Calculated properties

According to DFT-HSE06, a substitutional boron impurity at the silicon site (B_{Si}) in α-quartz SiO2 (space group P3_221, trigonal) (charge +1, spin 1, about C2 symmetry, nucleus: B with 4 O at 1.41 to 1.47 Å, part of the defect, 1.47 Å from the atom with the most spin) (remark: a lower, rearranged state exists; HSE06, which gave the structure, may spread the hole too far; in a test radical the isotropic part was over 25% off the all-electron value) has an isotropic component of the boron-11 hyperfine interaction of -18.1 MHz and a dipolar hyperfine coupling T of ¹¹B (A∥ = a_iso + 2T) of 1.06 MHz.
According to transition-state theory on r2SCAN+rVV10, the reaction AlMe2(OiPr) → AlMe(OiPr)* + Me* (AlMe2(OiPr) = isopropoxodimethylaluminium) on bare W(110) surface (1.13 nm² cell, gas at 10 Pa) (remark: this method missed its lab check on sticking probabilities; an unconfirmed saddle; the product can fall back, so it assumes a further step that takes 1 s; with estimated vibrations) has a log10 of the site-normalized net reaction rate in s⁻¹ at 150 °C, with competing channels neglected of 4.4, a log10 of the site-normalized net reaction rate in s⁻¹ at 250 °C, with competing channels neglected of 4.3, a log10 of the site-normalized net reaction rate in s⁻¹ at 350 °C, with competing channels neglected of 4.0 and a log10 of the site-normalized net reaction rate in s⁻¹ at 450 °C, with competing channels neglected of 3.6.
At the optB86b-vdW level, a bilayer of α-In2Se3-type Ga2Se3 (fourfold side down) on α-In2Se3-type Ga2Se3 (fourfold side up) in AcBbA CbBaC stacking (sites lettered from the bottom, anions in capitals) (remark: not checked against measurements) shows a valence band edge referenced to the upper vacuum level of -6.134 eV and a conduction band minimum relative to the top vacuum level of -5.403 eV.
At the HISS level, As on N's site in beta-Si3N4 (space group P63/m) (on the N site with 3 Si neighbours at a mean 1.74 Å, net spin 1 μB at charge -1 and 0 μB at charge -2, in a metastable form at charge -2) (remark: one charge is never the lowest (negative U); such values missed their lab check) shows a luminescence band width at 0 K for capture of a hole by the defect with charge -2 of 0.79 eV.
At the DFT-r2SCAN level, Ge substituting for Ta in amorphous TaN (mean over sites) (remark: not checked against measurements; a learned potential made the glass; the glass settled further at some sites) shows an E_f of the substitutional defect relative to bulk Ge and bulk Ta of 2.93 eV.
According to r2SCAN+rVV10, a single Ca atom on free-standing graphene with a six-atom hole (one ring) (where it lands, in a periodic sheet of 66 atoms) has an E_vac − EF on the atom's side of 4.84 eV.
According to scalar-relativistic CCSD(T), the Na–As pair (neutral atoms, isolated) (lowest electronic state found, relative to the separate atoms) (remark: not checked against measurements) has a V(r = 1.1 Å) of 38.12 eV, a V(r = 1.2 Å) of 25.75 eV, a V(r = 1.3 Å) of 17.92 eV, a V(r = 1.4 Å) of 12.75 eV, a V(r = 1.5 Å) of 9.211 eV and a V(r = 1.6 Å) of 6.719 eV.
According to HSE06 ΔSCF, an Al atom (bonded to 4 O at 1.76 to 1.91 Å and 1 F at 2.02 Å; bonded to the added F; 2.0 Å into the amorphous Al2O3 from the interface) at an O vacancy with added F (charge +1; 0.3 Å into the amorphous Al2O3 from the interface) in a stack of amorphous Al2O3 on an amorphous SiO2 substrate (remark: atoms' shifts narrowly missed their lab check; one small model of the interface; includes a wider rearrangement of the stack; the frozen core made Al's shifts 12% off in test molecules) has an Al 2p BE shift vs. the same atom without the defect of 1.69 eV.
According to rev-vdW-DF2, an ordered monolayer of the amine C18H39N (R-NH2 → RNH2*, R = octadecyl) on bare (101) surface of anatase TiO2 (5.17 molecules per nm², 2 per cell) (remark: this kind of calculation missed its lab check; such changes were mostly too negative) has a work function change upon coating (vacuum level shift, no band bending) of -2.89 eV.
According to r2SCAN+rVV10, antipolar orthorhombic (Pbca) Hf0.5Zr0.5O2 with Co on 9.38% of the cation sites and compensating vacancies on 4.69% of the O sites (stress-free, one quasi-random Zr15Hf14Co3O61 cell) has an average volume per cation of 33.24 Å^3 and a total spin moment of the supercell, FM-initialized of 9 μB.
At the RPBE//rev-vdW-DF2 level, Al(CH3)3F(ads) → Al(CH3)2F(ads) + CH3(ads) on Rh(111) (remark: a bond is so stretched that an adsorbate may be little more than its pieces; a pose with a barely broken bond is lower; the path may not begin at the reactant's pose; DFT didn't follow the whole path) shows a transition-state energy relative to the adsorbed reactant of 0.41 eV.
According to transition-state theory on optB88-vdW//r2SCAN+rVV10, tetrakis(dimethylamido)hafnium adsorbed on a full inhibitor layer of ethanol (bound by EtOH → C2H5O* + ½ H2; 5.7 per nm²), less one molecule per cell, on bare Ru(0001) surface (1.57 nm² cell) (remark: not checked against measurements; the inhibitors move aside, over an unknown barrier; with estimated vibrations) has a 150 °C rate constant for desorption as the intact molecule, as log10(k/s⁻¹) of 12.6.
At the r2SCAN+rVV10 level, HfO2 in the tetragonal P42/nmc structure with Er replacing 12.5% of the cations, charge-balanced by vacancies on 3.12% of the O sites (stress-free, one quasi-random Hf28Er4O62 cell) (remark: the tetragonal cell is distorted, and is tetragonal only on average) shows a CN_eff(Er) of 7.8, a mean interatomic distance from Er to its bonded neighbors of 2.325 Å, a CN_eff(Hf) of 6.7, a mean interatomic distance from Hf to its bonded neighbors of 2.135 Å, a CN_eff(O) of 3.5 and a mean interatomic distance from O to its bonded neighbors of 2.154 Å.
At the CCSD(T)//ωB97X-D3(BJ) level, the gas-phase ion-pair formation e⁻ + EtOH → CH2OH⁺ + CH3⁻ + e⁻ (parent molecule: ethanol) (remark: not checked against measurements) shows a thermodynamic energy threshold E_thr at 0 K of 11.12 eV.
At the r2SCAN+rVV10 level, the reaction Si-H* + AlMe3 → Si-AlMe2* + CH4 (ligand exchange on a hydrogen-ended surface) on H:Si0.5Ge0.5(100)-2×1 (two H per dimer, one on each atom) (1.22 nm² cell) (remark: not checked against measurements; one random arrangement of the alloy) shows a pre-reaction adsorption energy, negative when bound of -0.52 eV, an energy change on going from the separated reactants to the separated products of -0.70 eV, a reaction energy to the adsorbed product state, referenced to the separated reactants, before desorption of -0.91 eV and an energy cost of desorbing the gaseous product from the surface of 0.21 eV.
At the r2SCAN with half a core hole level, an O atom (neighbours Zn at 1.85 Å (which has 3 O), In at 2.09 Å (5 O), Zn at 2.10 Å (4 O), Zn at 2.22 Å (4 O); 2.76 Å from the defect) at an O vacancy (charge 0; the missing O was bonded to 2 In and 3 Zn; nearest metals Zn at 1.7 Å, In at 2.0 Å, Zn at 2.2 Å, Zn at 2.6 Å and In at 2.6 Å) in amorphous oxide of In and Zn in the atomic ratio 1:1 (1 eV broadening, energy scale calibrated to ZnO's measured peak) (remark: such values missed their lab check; a learned potential made the glass) shows an O K-edge XANES onset energy at σ = 0.25 Mb of 531.36 eV, a center of mass of the O K-edge XAS spectrum between 528 and 548 eV of 538.46 eV, a photon energy of the 1st of 3 absorption maxima at the oxygen K edge of 534.2 eV, an absorption peak position E_peak at the O K edge (peak 2 of 3) of 537.6 eV and an O K-edge XAS peak energy E_peak (3rd of 3) of 546.2 eV.
According to optB88-vdW//rev-vdW-DF2, the surface reaction CH2CHC(ads) + O(ads) → CHCHC(ads) + OH(ads) on Ir(211) (remark: the same calculation in rev-vdW-DF2 missed its lab check) has an activation barrier with respect to the separately adsorbed reactants of 1.67 eV.
According to r2SCAN+rVV10, the band of the bend of SiH bonded to three Si (2 modes per cell) at the reacting site after the step SiH3* → SiH* + H2(g) (at two bonded surface atoms (Ge-SiH3 and Ge-H)) on H/Si(110) (H-capped everywhere but the reacting site) (1.3 nm² cell) (remark: the product may have lower forms) has a harmonic wavenumber of the lowest mode in the band of 622 cm^-1 and a ν̃_harm of the band's highest-wavenumber component of 636 cm^-1.
According to optB88-vdW//rev-vdW-DF2, SiH3N(C(CH3)(NCH3))(CH3)(ads) on Ni2Si(100) with Ni surface termination (δ phase, axis convention b < a < c) (remark: the same calculation in rev-vdW-DF2 missed its lab check; some starts fell apart, so it may be short-lived) has an adsorption energy ΔE_ads (exothermic negative) of -2.73 eV and an energy of formation from CH4(g), NH3(g), SiH4(g) and H2(g) of 1.44 eV.
According to PBE0-D3(BJ)//ωB97X-D3(BJ), dissociative electron capture by gaseous SrI2 to give SrI⁻ and atomic iodine (remark: not checked against measurements) has a thermodynamic energy threshold E_thr at 0 K of 2.40 eV.
At the a collision-limit estimate on r2SCAN-D4//PBE0-D3(BJ) level, the gas-phase reaction [IrCl(CO)2]2 → 2 IrCl(CO)2 (remark: not checked against measurements) shows an upper bound on log10(k∞/s⁻¹) at 200 °C of -2.8, an upper bound on log10(k∞/s⁻¹) at 300 °C of 1.2 and an upper bound on log10(k∞/s⁻¹) at 400 °C of 4.0.
At the DFT-r2SCAN level, Cl on C's site next to a vacancy of Si in 4H-SiC (space group P63mc) (4H polytype, charge -1, on the Si site with 4 C at 1.88 to 1.89 Å and the C site with 4 Si at 1.88 to 1.90 Å, atom: Si with 3 C at 1.82 to 1.84 Å and 1 Cl at 2.26 Å, 2.3 Å from the defect) shows a ground-state Bader charge of Si of 2.69 e.
According to r2SCAN-D4//ωB97X-D3(BJ), dissociative electron capture by gaseous SiClI3 to give SiI3⁻ and atomic chlorine (remark: not checked against measurements) has a thermodynamic energy threshold E_thr at 0 K of 1.10 eV.
According to r2SCAN + SOC, 1T-TiTe2 (space group P-3m1) (r2SCAN structure) (remark: without dispersion, so weakly bound layers or chains may lie too far apart; the lattice has imaginary phonons at 295 K in one or more functionals) has a ballistic conductance per unit area across the (0001) plane of 0.0963 ×10¹⁵ S/m², a ballistic conductance per unit area across the (10-10) plane of 0.249 ×10¹⁵ S/m², a ballistic conductance per unit area across the (11-20) plane of 0.256 ×10¹⁵ S/m² and a ballistic conductance per unit area across the (10-11) plane of 0.231 ×10¹⁵ S/m².